Computed values

zinc-blende SiGe in F-43m, +2% biaxial strain in the (110) plane, other dimensions held by LDA → calculated band-gap energy 0.4 eV [experiment: Si0.5Ge0.5 (alloy, amorphous): optical gap = 1.45 eV (film, hydrogenated a-Si,Ge:H, about 50 at.% Ge, glow discharge, Tauc plot)]
LaZn2Ge2 in P-3m1 by r2SCAN+SOC → calculated band-gap energy 0.0 eV
Ti3S2Se4 in P3m1, biaxial ε∥ = +0.5%, (0001) plane by HSE06+D3(BJ) → calculated band-gap energy 0.0 eV
ZrS2 in R-3m by LDA → calculated band-gap energy 0.8 eV [experiment: ZrS2 (1T, P-3m1): band gap = 1.68 eV]
Li2InAlSeS3 in P1, -1.6% biaxial strain in the (001) plane by HSE06 → calculated band-gap energy 3.8 eV
TiWS2Te2 in P3m1 by r2SCAN+D3(BJ) → calculated band-gap energy 0.0 eV
Al3GaAs2Sb2 in C2 by B3PW91 → calculated band-gap energy 2.1 eV
Zr3Cd3Cu2 in P-62m by HSE06 → calculated band-gap energy 0.0 eV
Ti2Au in I4/mmm by WC → calculated band-gap energy 0.0 eV
ordered Ti0.5Zr0.5Zn in Fm-3m, at the lattice parameters of HfZrZn2 by HSE06 → calculated band-gap energy 0.0 eV
Ti5VNiPd in Pmm2, +4.5% biaxial (100) strain at constant perpendicular cell length by r2SCAN → calculated band-gap energy 0.0 eV
Hf2N2Se in C2/m by DD-RSH-CAM → calculated band-gap energy 1.5 eV